According to r2SCAN, Ge (Fd-3m) (in compression along [110], other stresses relaxed) has a lateral strain ε_lat normal to the plane containing the load axis and [001] at 0.8% longitudinal compressive strain of 0.0 %, a lateral strain ε_lat normal to the plane containing the load axis and [001] at 2% longitudinal compressive strain of 0.1 %, a lateral strain ε_lat normal to the plane containing the load axis and [001] at 4% longitudinal compressive strain of 0.1 %, a lateral strain ε_lat normal to the plane containing the load axis and [001] at 6% longitudinal compressive strain of 0.3 %, a lateral strain ε_lat normal to the plane containing the load axis and [001] at 8% longitudinal compressive strain of 0.3 % and a lateral strain ε_lat normal to the plane containing the load axis and [001] at 10% longitudinal compressive strain of 0.6 %.
According to r2SCAN, Mo (Im-3m) (in tension along [211], other stresses relaxed) has a transverse strain along [01-1] at 15% tensile strain of -5.1 %, a transverse strain along [01-1] at 17.5% tensile strain of -6.1 %, a transverse strain along [01-1] at 20% tensile strain of -7.5 %, a transverse strain along [01-1] at 21.2% tensile strain of -8.2 % and a transverse strain along [01-1] at 22.5% tensile strain of -9.8 %.
According to r2SCAN, purple gold (AuAl2) (Fm-3m) (fluorite lattice, pulled along [100], free to deform laterally and in shear) (remark: past the first instability in r2SCAN) has a transverse strain perpendicular to the loading direction and to [010] at 17.5% tensile strain of -5.9 %, a transverse strain perpendicular to the loading direction and to [010] at 20% tensile strain of -6.5 %, a transverse strain perpendicular to the loading direction and to [010] at 22.5% tensile strain of -7.0 %, a transverse strain perpendicular to the loading direction and to [010] at 25% tensile strain of -7.5 %, a transverse strain perpendicular to the loading direction and to [010] at 27.5% tensile strain of -8.0 % and a transverse strain perpendicular to the loading direction and to [010] at 30% tensile strain of -8.3 %.
According to r2SCAN, an ordered alloy with silicon at a site fraction x = 1/8 on the nitrogen sublattice of aluminium nitride (AlN) (P63mc) (wurtzite-type, uncharged Al8N7Si cell in space group P3m1, [0001] tensile loading with all other stresses relaxed to zero) (remark: run without spin, though a magnetic state lies lower at the highest stress) has a transverse strain along [2-1-10] at 1% tensile strain of -0.2 %, a transverse strain along [2-1-10] at 2.5% tensile strain of -0.5 %, a transverse strain along [2-1-10] at 5% tensile strain of -0.9 %, a transverse strain along [2-1-10] at 7.5% tensile strain of -1.3 %, a transverse strain along [2-1-10] at 8.8% tensile strain of -1.4 % and a transverse strain along [2-1-10] at 10% tensile strain of -1.5 %.
At the r2SCAN level, Ta (Im-3m) (under a constant hydrostatic pressure of 8 GPa, in tension along [100], other stresses relaxed, stress and strain counted from the hydrostatic state) shows a transverse strain along [010] at 15% tensile strain of -5.0 %, a transverse strain along [010] at 16.5% tensile strain of -5.4 %, a transverse strain along [010] at 17.5% tensile strain of -5.8 %, a transverse strain along [010] at 18.1% tensile strain of -6.0 %, a transverse strain along [010] at 18.8% tensile strain of -6.2 % and a transverse strain along [010] at 20% tensile strain of -6.7 %.
At the r2SCAN level, an ordered alloy with boron at a site fraction x = 1/32 on the silicon sublattice of elemental silicon (Si) (Fd-3m) (I-43m Si31B cell, zero net charge, [111] tensile loading, transverse and shear stresses relaxed) (remark: past the peak, where the crystal may have given way) shows a transverse strain perpendicular to the loading direction and to [1-10] at 17.2% tensile strain of -1.6 %.
According to r2SCAN, zinc(II) oxide (ZnO) (P63mc) (wurtzite phase, under uniaxial tensile stress in the [10-10] direction) has a transverse strain along [-12-10] at 13.8% tensile strain of -4.1 %, a transverse strain along [-12-10] at 14.5% tensile strain of -3.9 % and a transverse strain along [-12-10] at 15% tensile strain of -3.4 %.
According to r2SCAN, cobalt disilicide (CoSi2) (Fm-3m) (C1 (fluorite) structure, hydrostatic pressure held at 8 GPa, pulled along [100] with the remaining stresses relaxed to that hydrostatic state, stress and strain zeroed after pressurization) (remark: run without spin, though a magnetic state lies lower at the highest stress) has a transverse strain along [010] at 1% tensile strain of -0.4 %, a transverse strain along [010] at 2.5% tensile strain of -0.9 %, a transverse strain along [010] at 5% tensile strain of -1.8 %, a transverse strain along [010] at 7.5% tensile strain of -2.7 %, a transverse strain along [010] at 10% tensile strain of -3.5 % and a transverse strain along [010] at 12.5% tensile strain of -4.3 %.
At the r2SCAN level, tungsten silicide (WSi2) (I4/mmm) (C11b lattice, tensile axis [001], 8 GPa isotropic pressure maintained, all other σ_ij relaxed, σ and ε taken from the pressurized state) (remark: past the first instability in r2SCAN) shows a transverse strain along [100] at 10% tensile strain of -1.8 %, a transverse strain along [100] at 12.5% tensile strain of -2.2 %, a transverse strain along [100] at 15% tensile strain of -2.6 %, a transverse strain along [100] at 17.5% tensile strain of -3.0 %, a transverse strain along [100] at 20% tensile strain of -3.4 % and a transverse strain along [100] at 22.5% tensile strain of -3.8 %.
At the r2SCAN level, Al (Fm-3m) (in tension along [211], other stresses relaxed) (remark: past the first instability in r2SCAN) shows a transverse strain along [01-1] at 15% tensile strain of -2.2 %, a transverse strain along [01-1] at 17.5% tensile strain of -2.3 %, a transverse strain along [01-1] at 20% tensile strain of -2.4 % and a transverse strain along [01-1] at 22.5% tensile strain of -2.4 %.
At the r2SCAN level, hafnium dioxide (HfO2) (P21/c) (monoclinic baddeleyite, a < b < c, β = 100°, under uniaxial compressive stress along [001]) shows a lateral strain ε_lat normal to the plane containing the load axis and [010] at 0.8% longitudinal compressive strain of 0.0 %, a lateral strain ε_lat normal to the plane containing the load axis and [010] at 2% longitudinal compressive strain of 0.1 %, a lateral strain ε_lat normal to the plane containing the load axis and [010] at 4% longitudinal compressive strain of 0.2 %, a lateral strain ε_lat normal to the plane containing the load axis and [010] at 6% longitudinal compressive strain of 0.4 %, a lateral strain ε_lat normal to the plane containing the load axis and [010] at 8% longitudinal compressive strain of 0.7 % and a lateral strain ε_lat normal to the plane containing the load axis and [010] at 10% longitudinal compressive strain of 1.0 %.
At the r2SCAN level, Ru (Fm-3m) (in tension along [100], other stresses relaxed) (remark: past the first instability in r2SCAN) shows a transverse strain perpendicular to the loading direction and to [010] at 7.5% tensile strain of -2.1 %, a transverse strain perpendicular to the loading direction and to [010] at 10% tensile strain of -2.6 %, a transverse strain perpendicular to the loading direction and to [010] at 12.5% tensile strain of -3.1 %, a transverse strain perpendicular to the loading direction and to [010] at 15% tensile strain of -3.5 %, a transverse strain perpendicular to the loading direction and to [010] at 17.5% tensile strain of -4.0 % and a transverse strain perpendicular to the loading direction and to [010] at 20% tensile strain of -4.4 %.